MACE-MPA-0 (machine-learned potential) predicts that CdZn6Se2Te5 (R3m, #160) has an elastic constant C44 of 16.34 GPa, a Poisson's ratio (Hill average) of 0.313, a longitudinal speed of sound in a polycrystal of 3.641 km/s, a transverse speed of sound in a polycrystal of 1.899 km/s and an elastic Debye temperature of 206.0 K.
PET-OMat-S (machine-learned potential) gives In2GaAl3N6 (P3m1, #156) an elastic constant C44 of 74.61 GPa, a Poisson's ratio (Hill average) of 0.266, a Vickers hardness (empirical estimate) of 13.16 GPa, a longitudinal speed of sound in a polycrystal of 7.302 km/s, a transverse speed of sound in a polycrystal of 4.125 km/s and an elastic Debye temperature of 587.9 K.